DFT (r2SCAN) run on diffusion of the pair of substitutional Si and a vacancy on Ta sites along the (10-13) twin boundary in WC-type TaN (remark: not checked against measurements; not relaxed in its magnetic state) finished: E_seg relative to the same defect in bulk TaN (negative = bound) = -3.36 eV